BaWO4 in P21/c, no. 14, H_i defect by DD-RSH-CAM → transition level above valence band (+1/0) 4.61 eV, transition level below conduction band (+1/0) 1.93 eV, transition level above valence band (0/-1) 5.95 eV, transition level below conduction band (0/-1) 0.59 eV
monoclinic wolframite ScNbO4, Ti_Nb defect by HSE06 → transition level above valence band (+3/+1) 0.89 eV, transition level below conduction band (+3/+1) 4.32 eV, transition level above valence band (+1/-1) 1.26 eV, transition level below conduction band (+1/-1) 3.94 eV
monoclinic HfO2 in P21/c, C on O's site next to W on Hf's site by PBE0 (remark: C_O–W_Hf can rearrange into a lower defect) → transition level above valence band (+2/0) 2.62 eV, transition level above valence band (0/-1) 4.59 eV, transition level above valence band (-1/-2) 5.39 eV, transition level above valence band (-2/-3) 5.97 eV
monoclinic Ga2O3, nearest-neighbor Zn_Ga–Zn_Ga pair by r2SCAN → transition level above valence band (0/-1) 0.53 eV, transition level above valence band (-1/-2) 1.00 eV